1. AgKF4 (I4/mcm, tetragonal): QSGW calculated bandgap 7.79 eV
2. Bi2ZnSr (I4/mmm, tetragonal): r2SCAN+rVV10 net magnetization 0.00 μ_B/atom